DFT results

Compound	System	Functional	Remark	Result
reduced-density amorphous InGaZnO4 (ρ = 5.53 g cm⁻³)	Zn atom (neighbours O at 1.80, 1.82 and 2.12 Å; nearest metal Zn at 2.80 Å; 2.61 Å from the defect) at an O vacancy (charge +1; the missing O was bonded to 2 Ga and 2 Zn; nearest metals Zn at 1.8 Å, Ga at 2.1 Å, Ga at 2.4 Å, Zn at 2.6 Å and Ga at 3.1 Å)	LAK on r²SCAN geometries	a learned potential made the glass; this form is never the stable one in HSE06	integrated s spin density within the atom's PAW sphere -0.002 electrons; p-orbital spin population in the atom's PAW sphere -0.002 electrons; d spin density integrated over the atom's PAW sphere 0.004 electrons
In-Ga-Zn oxide (amorphous, 1:1:2 metal atomic ratio)	O atom (neighbours Ga at 1.84 Å (which has 4 O), Zn at 1.94 Å (4 O), In at 2.06 Å (5 O); 2.62 Å from the defect) at an O vacancy (charge +1; the missing O was bonded to 1 In, 1 Ga and 2 Zn; nearest metals Zn at 2.2 Å, Ga at 2.3 Å, In at 2.5 Å, Zn at 2.7 Å and Zn at 2.9 Å)	r2SCAN	a learned potential made the glass; this form is never the stable one in HSE06	integrated s spin density within the atom's PAW sphere 0.008 electrons; p-orbital spin population in the atom's PAW sphere 0.044 electrons